Simulation summary

| Compound | Space group | Theory | Average Mo-site bond length (7 nearest neighbors) [Å] |
|---|---|---|---|
| ZrMoSi2 | P21/m | r2SCAN meta-GGA | 2.617 |